Calculated properties

When B substituting for C (site 5 of 6) in Ta2TiSi3C6 [P3m1] (1 in 18) is calculated with HSE06 hybrid DFT (remark: doubtful: the cell isn't fully relaxed), the substitution energy is 1.39 eV.
When oxygen-site nitrogen (site 2 of 2) in Na2TiTeO6 [No. 146] (1-in-18 replacement) is calculated with DSH, the calculated widest gap near the Fermi level is 4.403 eV, the calculated gap between filled and empty levels is 4.403 eV, the net spin moment of the cell is 1 μB and the largest spin moment on one atom is 0.755 μB.
We ran r2SCAN meta-GGA on the (100) surface of Sr2ZnPAs [P21/m] (21.1 Å film) and found that its ionization energy is 3.14 eV.
When Mg3Zr4 [No. 176] is calculated with PET-OMAD-S (machine-learned potential), the shear modulus (Hill average) is 30.64 GPa, the Young's modulus (Hill average) is 79.78 GPa, the elastic constant C11 is 109.4 GPa, the elastic constant C12 is 52.71 GPa, the elastic constant C13 is 36.46 GPa and the elastic constant C33 is 134.2 GPa.
When tungsten-site bismuth in monoclinic MgWO4 (1-in-8 replacement) is calculated with DFT (PBEsol), the net spin moment of the cell is 1 μB and the largest spin moment on one atom is 0.244 μB.
We ran PET-MAD-S 1.6 (machine-learned potential) on neutral strontium on the magnesium site (site 1 of 3) in SrMg6Al2 [No. 123] (supercell size: 72 atoms, reference: pure elements) and found that its defect formation energy is 0.78 eV.
When a neutral vacancy on the oxygen sublattice (3-fold site) in RbScSe2O6 [No. 186] (supercell size: 40 atoms, reference: pure elements) is calculated with optPBE-vdW (remark: doubtful: it includes the strain energy of another functional's geometry), the defect formation energy is 2.93 eV.
We ran DFT (PBEsol) on a (001) film of Cu2Al (about 11 Å thick, with Ag for the outermost Al) and found that its work function is 4.45 eV.